r2SCAN with hybrid band edges predicts that a film of a-Ta₀.₈Mg₀.₂O₁.₆N₀.₄ on GaN (remark: a learned potential made the glass) has a VBO (GaN − Ta₀.₈Mg₀.₂O₁.₆N₀.₄) of 0.421 eV.
r2SCAN+rVV10 with HSE06 band edges predicts that Ca₂SiO₄ (100) with an Y₄C₅ (010) overlayer (remark: this method failed a lab check: a barrier's change between two metals on one substrate) has a barrier height ΦBn of 1.08 eV and a barrier height ΦBp of 4.85 eV.
r2SCAN+rVV10 gives ZnAl₂S₄ (100) covered by ferroelectric orthorhombic ZrO₂ (100) a work of interfacial separation of 1.20 J m-2, a closest atomic contact across the interface of 1.74 Å and an interface dipole (ID) of -1.24 eV.
r2SCAN with hybrid band edges predicts that a film of a-Al₀.₉Ga₀.₁O₀.₉₁N₀.₃₉ on GaN (remark: a learned potential made the glass; this method failed a lab check: barrier for electrons) has a CBO (Al₀.₉Ga₀.₁O₀.₉₁N₀.₃₉ − GaN) of 1.869 eV.